First-principles data

Ti₃BBi (space group Cmcm)
functional: DFT-r2SCAN
interband ε2 (0.5 eV): 37
interband ε2 (0.75 eV): 26
interband ε2 (1 eV): 25
interband ε2 (1.25 eV): 23
interband ε2 (1.5 eV): 22
interband ε2 (2 eV): 19